With DFT (PBE), we obtain for the (010) surface plane of WTaC2 (C2/m, #12) (t_film = 6.2 Å) a work function Φ of 4.4 eV. With DFT (r2SCAN), we obtain for a thin (0001)-oriented layer of Ni (≈10 Å thick, Ni → Au substitution at the outermost Ni sites) a work function Φ of 4.9 eV.